DFT results

Calculations on SiMe3(OH) adsorbed on bare Co(0001) (coverage 1.19 per nm², intact) with rev-vdW-DF2 yield a shortest bond length between an O atom of the adsorbate and an Co atom of the surface of 2.13 angstrom.